Simulation summary

Crystal, Symmetry, System, Theory, Remark, Result
TiW2HfSi4, Pmm2, -, r2SCAN meta-GGA, -, DOS near E_F (about ±0.4 eV) 0.460 states/eV per atom
hexagonal PbSi2C3, #186, "neutral C_{Si} (site 2 of 2), 36-atom cell, from the pure elements", PET-OMat-S (machine-learned potential), -, formation enthalpy 4.5 eV
rhombohedral ordered Sn0.25Si0.25Ge0.5, #160, "neutral Ge_{Si}, 28-atom cell", DFT (PBE), -, DOS near E_F (about ±0.4 eV) 0.080 states/eV per atom
sodium thallide (NaTl), -, "film, in (001) orientation,, about 8 Å thick, with Ag for the outermost Na", DFT (PBEsol), -, work function Φ 3.8 eV
hexagonal ordered Ta0.2Nb0.8N, #187, "neutral V_{Ta}, 40-atom cell", DFT (PBEsol), -, mean outward NN displacement Δr around the defect 0.078 angstrom; largest host-atom relaxation distance 0.154 angstrom
ZrNCl, -, sheet, PBE+D2, -, conduction band minimum below the vacuum level 4.7 eV
rhombohedral Y2CoAgBi2, #160, "La_{Y} (next to 1 Co), 1 in 8", DFT (PBEsol), -, a-axis lattice constant 4.667 angstrom; c-axis lattice parameter 22.76 angstrom; mean distance between the dopant and the closest atom 2.542 angstrom; per-atom volume change ΔV/V_0 1.353 %
tetragonal KCoMnAs2, #119, -, PW91, doubtful, magnetic moment 0.3 Bohr magnetons per atom